[GGA-PBEsol] LiLa2AuO2S2 (space group P-4m2): CBM effective mass = 0.33 m_0
[LDA] Cs2CdAsH (space group P21/m): CBM effective mass = 0.34 m_0
[HSE06+D3(BJ)] C11H17NO3 (space group P1), -1.5% uniaxial strain parallel to [001] (remark: doubtful): CBM effective mass = 4.20 m_0
[LMBJ] CO2-III (space group Cmce), at 6 GPa: CBM effective mass = 1.47 m_0
[r²SCAN] SnGe4Se3Te2 (space group I4mm), under biaxial strain of +2% in the (110) plane: CBM effective mass = 0.17 m_0
[GLLB-SC] Ne (space group Im-3m), under biaxial strain of +1% in the (001) plane: CBM effective mass = 0.82 m_0 [expt.: unstrained Ne (solid, Fm-3m): electron mass 0.5 m_e (from Wannier series of Xe impurity, impurity exciton spectra)]
[GGA-PBEsol] Ba2SnTe3 (space group C2/c), under biaxial strain of -1.5% in the (001) plane (remark: doubtful): CBM effective mass = 0.52 m_0
[r²SCAN] CuAlSSe (space group Pc), P1 order with 50% unlike pairs: CBM effective mass = 0.20 m_0
[r²SCAN] ZrPtO4 (space group I41md): CBM effective mass = 1.16 m_0
[r²SCAN] SrMg2Te3 (space group P-3m1): CBM effective mass = 0.29 m_0
[rVV10] C6H6N2O2Te (space group P-1), at 2 GPa (remark: doubtful): CBM effective mass = 2.43 m_0
[N12] Cd4MnS4Se (space group I-4), ferromagnetic configuration: CBM effective mass = 0.12 m_0